Computed values

At the r2SCAN+rVV10 level, the reaction Si-N + H2 → Si-H + H-N of one molecule with one Si-N bond in Si₄O₅N₂ (amorphous) (encounter complex before reaction, one 1.73 Å bond chosen as representative, attacked Si (2 O, 2 N), leaving N (3 Si, at 131° and 131° to the bond)) (remark: a learned potential made the glass) shows a Si–N distance for the scissile bond (attacked to departing atom) of 1.73 angstrom, a r(Si_attacked–H_mol) for the molecule's attacking atom of 5.61 angstrom, a distance between the molecule's attacking and transferred hydrogen atoms of 0.75 angstrom and a distance of the transferred hydrogen atom from the leaving nitrogen atom of 4.59 angstrom.